Simulation summary

oxygen vacancy (V_O) close to the interface between amorphous HfO$_2$ and amorphous InGa$_3$Zn$_2$O$_8$, site in the amorphous InGa$_3$Zn$_2$O$_8$ film, 4.1 Å off interface 1, bonds to 1 gallium and 2 indium by HSE06 (remark: one site in one model) → net spin magnetic moment in charge state 0 0.00 μ_B, smallest In-In interatomic distance across the vacant site (charge state 0) 2.99 Å
oxygen vacancy (V_O) close to the interface between amorphous Al$_2$O$_3$ and amorphous In$_3$GaZn$_2$O$_8$, site with 1 Ga, 1 In and 2 Zn neighbors in amorphous In$_3$GaZn$_2$O$_8$, 6.8 Å away from interface 1 by HSE06 (remark: one site in one model) → net spin magnetic moment in charge state 0 0.00 μ_B, smallest Zn-Zn interatomic distance across the vacant site (charge state 0) 2.48 Å
Si dangling bond (backed by two Ge and one O) with added O near the interface of HfO2/SiO2 on Si0.75Ge0.25(001) strained to Si, depth 0.4 Å in Si$_{0.75}$Ge$_{0.25}$, interface 4 = lower (001) Si$_{0.75}$Ge$_{0.25}$ face meeting SiO$_2$ by HSE06 (remark: one site in one model) → net spin magnetic moment in charge state +1 0.00 μ_B, minimum bond length at the O atom (O–Si bond), charge state +1 1.526 Å, IAO partial charge on O (charge state +1) -0.90 e
freestanding 1T-SnSe$_2$ monolayer with one Al adatom by HSE06 (remark: a carrier spreads over the cell; such sites, shapes and spins missed their lab check) → net spin magnetic moment (q = 0) 1 μ_B, minimum Al–Se distance for defect charge 0 2.38 Å, Bader partial charge on the Al atom, cell charge 0 2.12 e
interstitial H at the interfaces of Si$_3$N$_4$ on both polar surfaces of Al$_{0.25}$Ga$_{0.75}$N, 5.0 Å into the amorphous Si3N4 from interface 1, the metal face, (0001), of Al0.25Ga0.75N against Si3N4, bonded to 1 N at charge +1, bonded to 1 Si at charge -1 by HSE06 (remark: one site in one model; its depth differs with its charge) → net spin magnetic moment in charge state +1 0.00 μ_B, minimum bond length at the H atom (H–N bond), charge state +1 1.022 Å, IAO partial charge on H (charge state +1) 0.31 e
hafnium substituting for indium together with added hydrogen near the amorphous HfO$_2$/amorphous In$_2$O$_3$ interface, 3.0 Å into the a-In$_2$O$_3$ from interface 1 by HSE06 (remark: one site in one model) → net spin magnetic moment in charge state +4 0.00 μ_B
free-standing 1T-HfSe$_2$ monolayer with Br at the Se site by HSE06 (remark: a carrier spreads over the cell; such sites, shapes and spins missed their lab check) → net spin magnetic moment (q = 0) 1 μ_B, minimum Br–Hf distance for defect charge 0 2.86 Å, Bader partial charge on the Br atom, cell charge 0 -0.68 e
interstitial H at the interface between SiO$_2$ and Si$_{0.5}$Ge$_{0.5}$(001) strained to the Si lattice, z = 0.4 Å into a-SiO$_2$ (z = 0 at interface 1), nearest bonded atoms 1 Si at q = +1 and 1 Si at q = -1 by HSE06 (remark: one site in one model) → net spin magnetic moment in charge state -1 0.00 μ_B, minimum bond length at the H atom (H–Si bond), charge state -1 1.483 Å, IAO partial charge on H (charge state -1) -0.16 e
O on N's site in free-standing monolayer ZrNCl (β) by HSE06 (remark: such sites, shapes and spins missed their lab check) → net spin magnetic moment (q = +1) 0.0 μ_B, minimum O–Zr distance for defect charge +1 2.17 Å, Bader partial charge on the O atom, cell charge +1 -1.39 e
interstitial H near the interface of nitrided SiO2 on 4H-SiC(11-20), site in a-SiO$_2$ at 5.5 Å from interface no. 1, bound to 1 O in the +1 state and to 1 Si in the -1 state by HSE06 (remark: one site in one model; its depth differs with its charge) → net spin magnetic moment in charge state -1 0.00 μ_B, minimum bond length at the H atom (H–Si bond), charge state -1 1.492 Å, IAO partial charge on H (charge state -1) -0.23 e
V_O + NH complex near the a-HfO$_2$/a-InGaZn$_4$O$_7$ interface, 0.6 Å into the a-InGaZn$_4$O$_7$ from interface 1 by HSE06 (remark: one site in one model) → net spin magnetic moment in charge state 0 0.00 μ_B
an O vacancy near the interface of Al2O3 on 4H-SiC(0001), 0.5 Å into the amorphous Al2O3 from interface 2, the C face, (000-1), of 4H-SiC against Al2O3, at a site bonded to 1 Al + 1 C by HSE06 (remark: one site in one model) → net spin magnetic moment in charge state 0 0.00 μ_B, shortest distance between neighbouring atoms across the vacancy, C-Al, charge state 0 2.09 Å